DFT results

## HfZrO4 (Pc), C on O's site next to W on Hf's site, an ordered alloy, in its lowest form at each charge
HSE06 hybrid DFT results
remark: it may have changed its form; not checked against measurements
E_form(ε_biax = +2%) − E_form(ε_biax = 0), (001) plane, q = 0: -108 meV